First-principles data

Task: estimate the PET-OMAD-S (machine-learned potential) result for the (101) face of GaNb4Ge (space group P4/mcc, no. 124) (6.0-Å-thick slab).
Answer: surface energy γ 2.22 J m⁻²

Task: estimate the r2SCAN+SOC result for the (10-10) face of In3CuPt2La3 (space group P-62m, no. 189) (20.0-Å-thick slab) (remark: doubtful: it includes the strain energy of another functional's geometry).
Answer: surface energy γ 1.19 J m⁻²

Q: What does r2SCAN+D3(BJ) give for the (10-10) face of ZnMo2 (space group P-3m1, no. 164) (15.3-Å-thick slab)?
A: The surface energy γ is 3.66 J m⁻².

Q: What does WC give for the (100) surface of CaAuIn (space group Pnma) (14.6 Å film) (remark: doubtful: it includes the strain energy of another functional's geometry)?
A: The surface energy γ is 1.07 J m⁻².